## trigonal I2 Mg2 Se1 [P-3m1]
SCAN+rVV10 results
me*: 0.38 mₑ

## triclinic Cd2 Cs1 O1 Rb1 Se2 [P-1]
PBEsol results
me*: 0.20 mₑ

## monoclinic Al3 In1 O6 [C2/m]
r2SCAN results
me*: 0.39 mₑ

## orthorhombic Bi1 F1 S1 [Pnma], two-dimensional structure, 3 layers thick
rVV10 results
me*: 0.36 mₑ

## monoclinic Ga1 K1 Se2 [C2/c]
LDA results
me*: 0.23 mₑ

## Sr2SeH2 [C2/m]
r2SCAN results
me*: 0.45 mₑ

## tetragonal Cd5 S1 Se4 [I-4]
r2SCAN+D3(BJ)-ATM results
me*: 0.10 mₑ

## monoclinic Cd2 Mg1 S5 Zn2 [Cm]
PBEsol results
me*: 0.17 mₑ

## tetragonal In1 Ni2 Sb1 Zr2 [I-42d]
r2SCAN results
remark: doubtful
me*: 0.55 mₑ

## Pb4SnSeTe4 [R-3m]
LDA results
remark: doubtful
me*: 0.12 mₑ

## monoclinic S7 Se1 Zr4 [Cm]
r2SCAN results
remark: doubtful
me*: 0.64 mₑ

## orthorhombic Ba1 Hf1 S3 [Cmcm]
HSE06 results
remark: doubtful
me*: 0.48 mₑ

## monoclinic Au2 S2 Se2 Sn1 Sr1 [C2]
MVS results
me*: 0.40 mₑ

## orthorhombic As2 Au3 Ba6 Sb1 [Immm]
r2SCAN results
remark: doubtful
me*: 0.17 mₑ

## orthorhombic Ba1 Ca3 N2 Sb2 Sr2 [Fmmm]
r2SCAN+D3(BJ)-ATM results
me*: 0.16 mₑ

## Mo3S2Se4 [Cm]
r2SCAN+D3(BJ) results
remark: doubtful
me*: 0.64 mₑ